Calculated properties

α-Al2O3, Ga_{Al}-O_{i}, charge -1, spin 1/2, about C1 symmetry, nucleus: O with 3 Al at 1.81 to 1.96 Å and 1 Ga at 1.91 Å, 3.86 Å from the atom with the most spin by hybrid DFT (HSE06) (remark: this charge is never the stable one) -> principal ¹⁷O hyperfine value (smallest in size) -20.2 MHz, principal ¹⁷O hyperfine value (middle in size) -20.2 MHz, principal ¹⁷O hyperfine value (largest in size) -44.3 MHz, core-polarization part of the isotropic ¹⁷O hyperfine coupling 6.12 MHz